Crystal, Space group, System, Functional, Average discharge voltage to a 1.5 V cutoff vs. Na metal [V], Na storage capacity down to 1.5 V [mAh/g], ΔV/V0 after Na uptake to a lower cutoff of 1.5 V [%]
NaW3O9, No. 164, "metal: Na, role: cathode", DFT-r2SCAN, 1.86, 131, 33